First-principles data

Q: What does harmonic transition-state theory on rev-vdW-DF2 give for the decomposition of surface-bound SiHCH3 to surface-bound SiCH3 and hydrogen adatom on Ru(0001) (remark: this method missed its lab check on barriers; a bond is so stretched that an adsorbate may be little more than its pieces)?
A: The base-10 logarithm of the forward reaction rate constant in s⁻¹ at 200 °C is 12.1, the base-10 logarithm of the forward reaction rate constant in s⁻¹ at 300 °C is 12.4 and the base-10 logarithm of the forward reaction rate constant in s⁻¹ at 400 °C is 12.5.

Task: estimate the harmonic transition-state theory on RPBE//rev-vdW-DF2 result for the reaction MoCp(CO)(NO)* → MoCp(CO)* + NO* on Mo(111) (remark: the saddle has no imaginary mode on a rigid slab).
Answer: base-10 logarithm of the forward reaction rate constant in s⁻¹ at 200 °C 6.9, base-10 logarithm of the forward reaction rate constant in s⁻¹ at 300 °C 7.9, base-10 logarithm of the forward reaction rate constant in s⁻¹ at 400 °C 8.5 and log10 kb (s⁻¹ per site, unit coverages) at 300 °C 8.8

Q: What does harmonic transition-state theory on optB88-vdW//rev-vdW-DF2 give for the reaction P2* → 2 P* on Ni-terminated δ-Ni2Si(100) (axes b < a < c) (remark: the same calculation in rev-vdW-DF2 missed its lab check on barriers; the saddle has no imaginary mode on a rigid slab; the barrier may be too low, as DFT didn't follow the whole path)?
A: The base-10 logarithm of the forward reaction rate constant in s⁻¹ at 200 °C is 9.9, the base-10 logarithm of the forward reaction rate constant in s⁻¹ at 300 °C is 10.4 and the base-10 logarithm of the forward reaction rate constant in s⁻¹ at 400 °C is 10.8.

Q: What does harmonic transition-state theory on optB88-vdW//rev-vdW-DF2 give for the surface reaction Rh(CH2CHCHCH2)(ads) + O(ads) → Rh(CH2CHCCH2)(ads) + OH(ads) on Rh(211) (remark: the same calculation in rev-vdW-DF2 missed its lab check on barriers)?
A: The log10 k_fwd (s⁻¹ per site, unit coverages) at 200 °C is -3.8, the log10 k_fwd (s⁻¹ per site, unit coverages) at 300 °C is -0.9, the log10 k_fwd (s⁻¹ per site, unit coverages) at 400 °C is 1.1 and the log10 kb (s⁻¹ per site, unit coverages) at 300 °C is -0.4.

Q: What does harmonic transition-state theory on optB88-vdW//rev-vdW-DF2 give for the surface reaction CHCCHC(ads) + O(ads) → CCHCC(ads) + OH(ads) on Ir(211) (remark: the same calculation in rev-vdW-DF2 missed its lab check on barriers)?
A: The log10 k_fwd (s⁻¹ per site, unit coverages) at 200 °C is -3.5, the log10 k_fwd (s⁻¹ per site, unit coverages) at 300 °C is -0.6, the log10 k_fwd (s⁻¹ per site, unit coverages) at 400 °C is 1.5 and the log10 kb (s⁻¹ per site, unit coverages) at 300 °C is 3.0.

Q: What does harmonic transition-state theory on rev-vdW-DF2 give for CHCHCHCCO* dissociation into CHCHCH* and CCO* on Cu(111) (remark: this method missed its lab check on barriers)?
A: The base-10 logarithm of the forward reaction rate constant in s⁻¹ at 200 °C is 4.4, the base-10 logarithm of the forward reaction rate constant in s⁻¹ at 300 °C is 5.9, the base-10 logarithm of the forward reaction rate constant in s⁻¹ at 400 °C is 6.9 and the log10 kb (s⁻¹ per site, unit coverages) at 300 °C is 7.5.

Q: What does harmonic transition-state theory on r2SCAN+rVV10//rev-vdW-DF2 give for the reaction CHCHCH* → C2H2* + CH* on Al/Ni-terminated NiAl(110) (remark: the same calculation in rev-vdW-DF2 missed its lab check on barriers)?
A: The base-10 logarithm of the forward reaction rate constant in s⁻¹ at 200 °C is 3.6, the base-10 logarithm of the forward reaction rate constant in s⁻¹ at 300 °C is 5.3, the base-10 logarithm of the forward reaction rate constant in s⁻¹ at 400 °C is 6.4 and the log10 kb (s⁻¹ per site, unit coverages) at 300 °C is 4.7.

Q: What does harmonic transition-state theory on r2SCAN+rVV10//rev-vdW-DF2 give for the reaction Ti(CH3)Cl* → Ti(CH3)* + Cl* on Si-terminated C54-TiSi2(111) (remark: the same calculation in rev-vdW-DF2 missed its lab check on barriers)?
A: The base-10 logarithm of the forward reaction rate constant in s⁻¹ at 200 °C is 4.9, the base-10 logarithm of the forward reaction rate constant in s⁻¹ at 300 °C is 6.4, the base-10 logarithm of the forward reaction rate constant in s⁻¹ at 400 °C is 7.5 and the log10 kb (s⁻¹ per site, unit coverages) at 300 °C is 10.3.

Q: What does harmonic transition-state theory on optB88-vdW//rev-vdW-DF2 give for surface decomposition of RuO2* to RuO* + O* on the Al termination of RuAl(100) (remark: the same calculation in rev-vdW-DF2 missed its lab check on barriers; an earlier saddle may be higher; only an estimate, as no saddle converged)?
A: The base-10 logarithm of the forward reaction rate constant in s⁻¹ at 200 °C is 7.4, the base-10 logarithm of the forward reaction rate constant in s⁻¹ at 300 °C is 8.3, the base-10 logarithm of the forward reaction rate constant in s⁻¹ at 400 °C is 8.9, the log10 kb (s⁻¹ per site, unit coverages) at 300 °C is 7.9 and the log10 of the reactive sticking coefficient at 300 °C is 0.0.

Task: estimate the harmonic transition-state theory on r2SCAN+rVV10//rev-vdW-DF2 result for the fragmentation of adsorbed SiH2CH3 into CH3 and SiH2 adspecies on Si-terminated t-WSi2(112) (remark: the same calculation in rev-vdW-DF2 missed its lab check on barriers).
Answer: base-10 logarithm of the forward reaction rate constant in s⁻¹ at 200 °C 2.4, base-10 logarithm of the forward reaction rate constant in s⁻¹ at 300 °C 4.0, base-10 logarithm of the forward reaction rate constant in s⁻¹ at 400 °C 5.2 and log10 kb (s⁻¹ per site, unit coverages) at 300 °C -0.5

Q: What does harmonic transition-state theory on rev-vdW-DF2 give for transfer of one I atom from adsorbed cyclo[CH(SiI3)CHCHCHCH] to the surface, giving cyclo[CH(SiI2)CHCHCHCH]*, on the silicon-terminated (10-12) facet of NbSi2 (remark: this method missed its lab check on barriers; the surface itself rearranges; the barrier may be too low, as DFT didn't follow the whole path)?
A: The base-10 logarithm of the forward reaction rate constant in s⁻¹ at 200 °C is 7.2, the base-10 logarithm of the forward reaction rate constant in s⁻¹ at 300 °C is 8.2, the base-10 logarithm of the forward reaction rate constant in s⁻¹ at 400 °C is 9.0 and the log10 of the reactive sticking coefficient at 300 °C is 0.0.

Q: What does harmonic transition-state theory on optB88-vdW//rev-vdW-DF2 give for Ta(NH3)Br5* → Ta(NH3)Br4* + Br* on the N-terminated ε-TaN(10-11) surface (remark: the same calculation in rev-vdW-DF2 missed its lab check on barriers; the saddle is mainly another motion than the bond's breaking)?
A: The base-10 logarithm of the forward reaction rate constant in s⁻¹ at 200 °C is 11.6, the base-10 logarithm of the forward reaction rate constant in s⁻¹ at 300 °C is 11.7, the base-10 logarithm of the forward reaction rate constant in s⁻¹ at 400 °C is 11.7 and the log10 kb (s⁻¹ per site, unit coverages) at 300 °C is -18.1.

Task: estimate the harmonic transition-state theory on optB88-vdW//rev-vdW-DF2 result for the decomposition of surface-bound WBr2 to surface-bound WBr and bromine adatom on W(110) (remark: the same calculation in rev-vdW-DF2 missed its lab check on barriers).
Answer: base-10 logarithm of the forward reaction rate constant in s⁻¹ at 200 °C 7.5, base-10 logarithm of the forward reaction rate constant in s⁻¹ at 300 °C 8.4, base-10 logarithm of the forward reaction rate constant in s⁻¹ at 400 °C 9.1 and log10 kb (s⁻¹ per site, unit coverages) at 300 °C 8.7

Q: What does harmonic transition-state theory on r2SCAN+rVV10//rev-vdW-DF2 give for the dissociation step Al(L)Cl* → Al(L)* + Cl* (L = N,N'-dimethylacetamidinate) on the Al/Sc-terminated Al3Sc(111) slab (Me-amd: N,N'-dimethylacetamidinate) (remark: the same calculation in rev-vdW-DF2 missed its lab check on barriers)?
A: The base-10 logarithm of the forward reaction rate constant in s⁻¹ at 200 °C is 9.6, the base-10 logarithm of the forward reaction rate constant in s⁻¹ at 300 °C is 10.2, the base-10 logarithm of the forward reaction rate constant in s⁻¹ at 400 °C is 10.5 and the log10 kb (s⁻¹ per site, unit coverages) at 300 °C is 13.1.

Q: What does harmonic transition-state theory on rev-vdW-DF2 give for O atom transfer from adsorbed MoO2Br2 to the Si-terminated (112) surface of tetragonal MoSi2, leaving MoOBr2* (remark: this method missed its lab check on barriers)?
A: The base-10 logarithm of the forward reaction rate constant in s⁻¹ at 200 °C is 9.8, the base-10 logarithm of the forward reaction rate constant in s⁻¹ at 300 °C is 10.3, the base-10 logarithm of the forward reaction rate constant in s⁻¹ at 400 °C is 10.7, the log10 kb (s⁻¹ per site, unit coverages) at 300 °C is 5.5 and the log10 of the reactive sticking coefficient at 300 °C is 0.0.